When tetragonal In5AuBa (P4/mmm) is calculated with r²SCAN, the 450 nm reflectance is 68 %, the 550 nm reflectance is 69 %, the 633 nm reflectance is 74 % and the 650 nm reflectance is 75 %. We ran r²SCAN on L10 AgAu (P4/mmm) and found that its 450 nm reflectance is 39 %, its 550 nm reflectance is 89 %, its 633 nm reflectance is 93 % and its 650 nm reflectance is 93 %. When tetragonal Pt2LaGe3 (I4/mmm) is calculated with r²SCAN, the 450 nm reflectance is 47 %, the 550 nm reflectance is 43 %, the 633 nm reflectance is 48 % and the 650 nm reflectance is 48 %. When rhombohedral In4Y3Ca (R-3m) is calculated with r²SCAN, the 450 nm reflectance is 65 %, the 550 nm reflectance is 61 %, the 633 nm reflectance is 58 % and the 650 nm reflectance is 58 %. When rhombohedral Sn2Ga3 (R-3m) is calculated with r²SCAN, the 450 nm reflectance is 91 %, the 550 nm reflectance is 91 %, the 633 nm reflectance is 89 % and the 650 nm reflectance is 89 %. We ran r²SCAN on hexagonal Ag3Pd2Sc3 (P-62m) and found that its 450 nm reflectance is 41 %, its 550 nm reflectance is 56 %, its 633 nm reflectance is 57 % and its 650 nm reflectance is 58 %. When Sc6CuC4 (Cmcm) is calculated with r²SCAN, the 450 nm reflectance is 41 %, the 550 nm reflectance is 45 %, the 633 nm reflectance is 44 % and the 650 nm reflectance is 44 %. We ran r²SCAN on tetragonal GaTi4P (P4/mcc) and found that its 450 nm reflectance is 48 %, its 550 nm reflectance is 55 %, its 633 nm reflectance is 55 % and its 650 nm reflectance is 55 %. We ran r²SCAN on tetragonal LaAs2 (I4_1/amd) and found that its 450 nm reflectance is 46 %, its 550 nm reflectance is 47 %, its 633 nm reflectance is 51 % and its 650 nm reflectance is 52 %. We ran r²SCAN on hexagonal Cu9YCa2 (P6_3/mmc) and found that its 450 nm reflectance is 53 %, its 550 nm reflectance is 62 %, its 633 nm reflectance is 67 % and its 650 nm reflectance is 69 %. When Mg4Pt2AlGe (P-6m2) is calculated with r²SCAN, the 450 nm reflectance is 49 %, the 550 nm reflectance is 55 %, the 633 nm reflectance is 54 % and the 650 nm reflectance is 54 %. We ran r²SCAN on tetragonal Pd9Hf2Sb (P4/mmm) and found that its 450 nm reflectance is 60 %, its 550 nm reflectance is 58 %, its 633 nm reflectance is 57 % and its 650 nm reflectance is 56 %. We ran r²SCAN on HfZr2 (Pnma) and found that its 450 nm reflectance is 60 %, its 550 nm reflectance is 62 %, its 633 nm reflectance is 60 % and its 650 nm reflectance is 59 %. When hexagonal CuCaP (P-6m2) is calculated with r²SCAN, the 450 nm reflectance is 45 %, the 550 nm reflectance is 40 %, the 633 nm reflectance is 37 % and the 650 nm reflectance is 36 %. When Y2Ni4PtGe3 (P-4m2) is calculated with r²SCAN, the 450 nm reflectance is 48 %, the 550 nm reflectance is 53 %, the 633 nm reflectance is 58 % and the 650 nm reflectance is 57 %. We ran r²SCAN on hexagonal V6MgGe6 (P6/mmm) and found that its 450 nm reflectance is 44 %, its 550 nm reflectance is 46 %, its 633 nm reflectance is 48 % and its 650 nm reflectance is 48 %.